Simulation summary

Q: What does r2SCAN give for orthorhombic ordered PbS0.8Te0.2 [No. 71]?
A: The E_f is -0.6 eV/atom.

Task: estimate the SCAN+rVV10 result for tetragonal Zr2NbAu [No. 123] (remark: doubtful: it includes the strain energy of another functional's geometry).
Answer: E_f -0.4 eV/atom

Task: estimate the HSE06 result for orthorhombic SrCo2Ga5 [No. 71] (remark: doubtful: it includes the strain energy of another functional's geometry).
Answer: E_f -0.2 eV/atom

Task: estimate the PBEsol result for monoclinic Hf2ScRu4In [No. 10].
Answer: E_f -0.6 eV/atom